With LDA (VWN), we obtain for 2H-SiC in P6_3mc, No. 186 (wurtzite input cell) (remark: doubtful: it includes the strain energy of another functional's geometry) an energy relative to zinc blende of 2.19 meV per atom.